crystal, space group, case, functional, remark, result
Ruddlesden-Popper Sr5Ti4O13 supercell (2 f.u.) in which Ca replaces 2 of the Sr atoms, -, "lowest arrangement found, stress-free, space group Cc", r²SCAN+rVV10, not checked against measurements, mean Sr–X distance (X = bonded atom) 2.704 angstrom; shortest Sr bond length 2.386 angstrom; effective coordination number (ECoN) of Sr 10.7; Δr_max(Sr) from the ideal site 0.09 angstrom; mean Ca–X distance (X = bonded atom) 2.454 angstrom; shortest Ca bond length 2.349 angstrom
β-Si3N4, P63/m, "C_N-V_N associate, at N sites with 3 Si neighbors (average 1.73 Å) and 3 Si neighbors (average 1.74 Å), spin moment 1 μB in the -1 charge state and 0 μB in the -2 charge state, with the -2 charge state in a metastable structure", HSE06, the pair isn't bound at some charges, (-1/-2) CTL above the VBM 3.87 eV; (-1/-2) CTL below the CBM 1.90 eV